DFT results

## monoclinic ZrO2 (space group P2_1/c, No. 14), pair made of Al substituting for Zr and N substituting for O, charge +3, spin 1/2, on the O site with 3 Zr at a mean 2.09 Å, about C1 symmetry, nucleus: N with 2 O at 1.30 to 1.35 Å, 1 Al at 1.92 Å and 1 Zr at 2.86 Å, part of the defect and with the most spin
HSE06 results
net p spin on the atom (in its PAW sphere): 0.397 electrons

## monoclinic HfO2, pair made of Si substituting for Hf and an interstitial Li atom, charge 0, spin 1/2, about C1 symmetry, nucleus: O with 1 Li at 2.04 Å and 3 Hf at 2.10 to 2.15 Å, 2.87 Å from the atom with the most spin
HSE06 results
remark: this charge is never the stable one
net p spin on the atom (in its PAW sphere): 0.023 electrons

## α-Al2O3 (space group R-3c, No. 167), pair made of La substituting for Al and La substituting for Al, charge +1, spin 1/2, about C1 symmetry, nucleus: O with 3 Al at 1.87 to 1.97 Å and 1 La at 2.64 Å, with the most spin
HSE06 results
net p spin on the atom (in its PAW sphere): 0.421 electrons

## α-quartz SiO2, pair made of B substituting for Si and an interstitial Na atom, charge +1, spin 1/2, about C1 symmetry, nucleus: O with 2 Si at 1.60 to 1.62 Å, 2.5 Å from the atom with the most spin
HSE06 results
remark: not fully relaxed
net p spin on the atom (in its PAW sphere): 0.053 electrons